An O atom (bonded to O; one of 2 alike) of gaseous ozone (O3) (molecule in vacuo) was studied in all-electron r²SCAN ΔSCF on r²SCAN+rVV10 geometries, where its ΔBE(O 1s) vs. gas-phase H2O (reference O bonded to 2 H) equals 1.76 eV. cubic ZnTe (F-43m, no. 216) (under uniaxial tension along [110], all other stress components relaxed) was studied in r2SCAN (remark: not checked against measurements), where its engineering strain at the peak of the tensile stress–strain curve equals 27.5 %. Sn on Zn's site with added H (charge +1; 6.2 Å into the amorphous InGaZn4O7 from the interface; nearest its centre are O at 1.4 Å, O at 1.6 Å and H at 1.7 Å) in a stack of amorphous Al2O3 film on amorphous InGaZn4O7 was studied in PBEsol on HSE06 geometries (remark: atoms' shifts narrowly missed their lab check; one small model of the interface; includes a wider rearrangement of the stack), where its initial-state O 1s XPS shift produced by the defect at a single atomic site 3.5 Å from its center equals 0.42 eV, its initial-state Zn 2p XPS shift produced by the defect at a single atomic site 3.5 Å from its center equals 0.19 eV, its initial-state Zn 2p XPS shift produced by the defect at a single atomic site 3.7 Å from its center equals 0.32 eV, its initial-state In 3d XPS shift produced by the defect at a single atomic site 4.4 Å from its center equals -0.23 eV and its initial-state Zn 2p XPS shift produced by the defect at a single atomic site 4.6 Å from its center equals 0.32 eV. W impurity in hexagonal MoC (P-6m2, no. 187) (chemical potentials bounded by the elemental phases or spontaneous vacancy formation, competing compounds not considered) was studied in RPBE on r²SCAN geometries (remark: the same calculation in r2SCAN missed its lab check), where its activation energy for Mo-vacancy-mediated diffusion at equilibrium under Mo-rich conditions, referenced to the most stable site equals 8.88 eV and its equilibrium activation energy Q for diffusion via Mo vacancies in the C-rich limit, measured from its lowest-energy site equals 8.51 eV. Within r²SCAN-D4//ωB97X-D3(BJ), the protolysis reaction ReCl5(g) + (CH3)3CNH2(g) → Re((CH3)3CNH)Cl4(g) + HCl(g) (remark: the same calculation in ωB97M-V missed its lab check on transition metals' reaction enthalpies; strong spin-orbit coupling is left out) is found to have an enthalpy of reaction at 298 K of -53.5 kJ mol⁻¹. S on O's site next to Sr on Hf's site in monoclinic HfO2 (P21/c) (charge +2, at a 3-fold site of O, C1 symmetry) was studied in r2SCAN, where its mean separation of the defect's sulfur atom from 2 neighbouring oxygen atoms equals 1.653 Å and its net spin magnetic moment equals 0 μB. Within r²SCAN+rVV10, a bilayer of H-WSTe (S-W-Te from the bottom) on H-WSTe (Te-W-S from the bottom) in AbA BcB stacking (stacking sequence read from the bottom up, capital letters denote anions) (remark: not checked against measurements) is found to have a valence band edge E_v at the zone centre relative to the vacuum above the top surface of -3.787 eV, a proportion of the valence-band-edge state localised in layer 1 from the bottom of 47 %, a proportion of the valence-band-edge state localised in layer 2 from the bottom of 53 %, an E_CBM(K) − E_vac (top side) of -3.190 eV, a wavefunction weight on layer 1 from the bottom at the conduction band edge E_c of 100 % and a wavefunction weight on layer 2 from the bottom at the conduction band edge E_c of 0.00 %. Within r2SCAN, a Ga atom (bonded to 4 O; 3.47 Å from the defect) at interstitial H (charge +1; as a hydroxyl; nearest metals Zn at 2.4 Å, Ga at 2.4 Å, Zn at 2.6 Å, In at 2.7 Å and Ga at 2.8 Å) in amorphous oxide with a metal composition of In:Ga:Zn = 1:1:4 (remark: not checked against measurements; a learned potential made the glass; includes a lasting rearrangement of the glass; without the cell's charged background, about 0.2 eV higher per unit of positive charge; with the core hole its sign may differ) is found to have a Ga 1s binding energy shift without final-state effects, relative to the Ga average in the defect-free film of -0.15 eV and an initial-state ΔBE(Ga 1s) vs. the same atom without the defect of -0.10 eV. A Be substitutional on Al in tetragonal Al2SbAs (P-4m2, no. 115) (alloy with an ordered atomic arrangement) was studied in r²SCAN+rVV10, where its no. of unpaired e⁻ (charge 0) equals 1, its no. of unpaired e⁻ (charge -1) equals 0.0 and its Be local moment for q = 0 (PAW sphere) equals 0.03 μB. Within HSE06, an O vacancy with added N near the interface of monoclinic HfO2(001) on amorphous SiO2 (1.5 Å into the monoclinic HfO2 from interface 1) (remark: one site in one model; the defect moves or rebonds away from this site) is found to have a net spin magnetic moment in charge state +3 of 2 μB, a minimum bond length at the N atom (N–O bond), charge state +3 of 1.263 Å, a q_IAO(N), charge state +3 of -0.07 e and a Hirshfeld spin on the main spin-bearing atom, N, q = +3 of 1.27 μB. one monolayer of PbGeS2 in the SnS structure type, oriented with Ge,S above and Pb,S below (relaxed from a polar start) was studied in PBEsol (remark: not checked against measurements), where its E_VBM − E_vac (top side) equals -5.145 eV and its conduction band edge E_c relative to the vacuum level on the upper side equals -3.900 eV. Within LC-ωPBE-D3(BJ)/SMD//B3LYP-D4 with no outer waters, [GeCl(H2O)2]⁺(aq) + Cl⁻(aq) ⇌ [GeCl2(H2O)](aq) + H2O (remark: the same calculation in ωB97M-V/SMD missed its lab check; the method's mean absolute error on like measurements is 10.4 log units) is found to have a decadic logarithm of the complexation constant at 25 °C of 12.5. A complex of a Sc substitutional on Ga and a missing Ga atom in GaN (charge 0, spin 3/2, about Cs symmetry, nucleus: Ga with 4 N at 1.93 to 1.95 Å, 3.89 Å from the atom with the most spin) was studied in HSE06 (remark: the isotropic part lacks core polarization), where its ⁶⁹Ga isotropic hyperfine coupling equals -31.6 MHz and its dipolar hyperfine coupling T(⁶⁹Ga) (A∥ = A_iso + 2T) equals 1.14 MHz. Within r²SCAN+rVV10, the band of the bend of OH bonded to Si (the higher in wavenumber of 2 such; one mode per cell) at the reacting site after the step O-H* + SiMe3(OEt) → O-SiMe2(OEt)* + CH4 on α-cristobalite SiO2(101) with 4.9 single silanols per nm² (1.6 nm² cell) (remark: not checked against measurements; the product may have lower forms) is found to have an out-of-plane IR intensity per cell of 2.8 km/mol. An O atom (bonded to 2 Ga and 1 Zn; 3.63 Å from the defect) at interstitial H (charge -1; as a hydroxyl; nearest metals Zn at 2.4 Å, Ga at 2.4 Å, Ga at 2.5 Å, Ga at 2.7 Å and In at 2.9 Å) in amorphous oxide with a metal composition of In:Ga:Zn = 3:2:1 was studied in r2SCAN (remark: such values missed their lab check; a learned potential made the glass; metals trap two of the electrons, and in HSE06 such forms are almost never as stable as charge +1; includes a lasting rearrangement of the glass), where its oxygen-17 quadrupolar coupling C_Q equals 5.13 MHz and its asymmetry parameter η of the electric field gradient tensor equals 0.44. the gas-phase reaction CH3CH2NCH2 → C2H5 + CH2N was studied in PBE0-D3(BJ), where its reaction enthalpy at 298 K equals 296.1 kJ mol⁻¹ and its molar reaction entropy at 298 K, 1 bar equals 182 J/(mol K).